Calculated properties

DFT-r2SCAN gives Na2Rh3O6 in C2/m, #12 a plasma frequency ωp of 1.15 eV, an rms band velocity at the Fermi level of 1.43 ×10⁵ m/s, a λ × ρ0 of 64.2 ×10⁻¹⁶ Ω m², a minimum plasma frequency of 0.28 eV, a maximum Drude plasma frequency of 1.51 eV and a resistivity–mean free path product along the best axis of 39.4 ×10⁻¹⁶ Ω m².